Formula	Symmetry	Method	Result
monoclinic La₂Si₂O₇	P2₁/c, no. 14	r²SCAN + SOC	valence-band spin splitting 0.00 meV; spin-splitting coefficient αVB 0.00 eV Å; conduction band spin-splitting energy 0.00 meV; CB spin-splitting coefficient α 0.00 eV Å
rhombohedral YSiO	R-3m, no. 166	r²SCAN + SOC	valence-band spin splitting 0.00 meV; spin-splitting coefficient αVB 0.00 eV Å; conduction band spin-splitting energy 0.00 meV; CB spin-splitting coefficient α 0.00 eV Å
rhombohedral AcGa₃(BO₃)₄	R32, no. 155	r²SCAN + SOC	valence-band spin splitting 1 meV; conduction band spin-splitting energy 0.00 meV
monoclinic Be₂V₂O₇	C2/c, no. 15	r²SCAN + SOC	valence-band spin splitting 0.00 meV; spin-splitting coefficient αVB 0.00 eV Å; conduction band spin-splitting energy 0.00 meV; CB spin-splitting coefficient α 0.00 eV Å
rhombohedral K₃ReTeO₈	R3m, no. 160	r²SCAN + SOC	valence-band spin splitting 0.00 meV; conduction band spin-splitting energy 35 meV
monoclinic Li₃Al₂RhO₆	C2/m, no. 12	r²SCAN + SOC	valence-band spin splitting 0.00 meV; spin-splitting coefficient αVB 0.00 eV Å; conduction band spin-splitting energy 0.00 meV; CB spin-splitting coefficient α 0.00 eV Å
C20H10O4	P-1	r²SCAN + SOC	valence-band spin splitting 0.00 meV; spin-splitting coefficient αVB 0.00 eV Å; conduction band spin-splitting energy 0.00 meV; CB spin-splitting coefficient α 0.00 eV Å
Ca2LuNbO6	P21/c	r²SCAN + SOC	valence-band spin splitting 0.00 meV; spin-splitting coefficient αVB 0.00 eV Å; conduction band spin-splitting energy 0.00 meV; CB spin-splitting coefficient α 0.00 eV Å
orthorhombic PdSiSe	Pca2₁, no. 29	r²SCAN + SOC	valence-band spin splitting 34 meV; conduction band spin-splitting energy 30 meV
cubic ordered In₂.₅Ga₀.₅Cl₄	F-43m, no. 216	r²SCAN + SOC	valence-band spin splitting 10 meV; conduction band spin-splitting energy 0.00 meV
trigonal Ra₂CaTe₃	P-3m1, no. 164	r²SCAN + SOC	valence-band spin splitting 0.00 meV; spin-splitting coefficient αVB 0.00 eV Å; conduction band spin-splitting energy 0.00 meV; CB spin-splitting coefficient α 0.00 eV Å
monoclinic NaAgAs₂O₆	C2/c, no. 15	r²SCAN + SOC	valence-band spin splitting 0.00 meV; spin-splitting coefficient αVB 0.00 eV Å; conduction band spin-splitting energy 0.00 meV; CB spin-splitting coefficient α 0.00 eV Å
K6InTe4Cl	P63mc	r²SCAN + SOC	valence-band spin splitting 10 meV; spin-splitting coefficient αVB 0.20 eV Å; conduction band spin-splitting energy 0.00 meV
monoclinic C₅H₁₀N₂O₆	P2₁, no. 4	r²SCAN + SOC	valence-band spin splitting 0.00 meV; conduction band spin-splitting energy 0.00 meV
orthorhombic CaB₁₂C₂	Imma, no. 74	r²SCAN + SOC	valence-band spin splitting 0.00 meV; spin-splitting coefficient αVB 0.00 eV Å; conduction band spin-splitting energy 0.00 meV; CB spin-splitting coefficient α 0.00 eV Å
Si2N3H	Cmc21	r²SCAN + SOC	valence-band spin splitting 0.00 meV; conduction band spin-splitting energy 0.00 meV